| compound | space group | functional | result |
|---|---|---|---|
| In₆PtNi₃La | Amm2 | r²SCAN | average DOS within approximately ±0.4 eV of the Fermi level 0.430 states/eV per atom |
| Ti₂ScCaBa₂O₉ | P3̄m1 | mBEEF | average DOS within approximately ±0.4 eV of the Fermi level 0.498 states/eV per atom |
| W₂TiTa | P4₂/mmc | optB86b-vdW | average DOS within approximately ±0.4 eV of the Fermi level 1.174 states/eV per atom |
| NpLi₃S₄ | Fmmm | PBEsol+SOC | average DOS within approximately ±0.4 eV of the Fermi level 0.550 states/eV per atom; largest atomic spin magnetic moment 2.116 μB; largest magnitude of the atomic orbital moment μL 3.099 μB |